According to r2SCAN meta-GGA, Sn3Zn8PbO16 (space group P2, monoclinic) has a formation energy of -1.62 eV/atom.
At the r2SCAN meta-GGA level, Ti4SiN3 (space group P6_3/mmc, hexagonal) shows a formation energy of -1.62 eV/atom.